Calculated properties

monoclinic CuSe2Cl [P2_1/c], 2D sheet, 5-layer slab; r2SCAN+D3(BJ); cleaving energy: 0.3 J/m²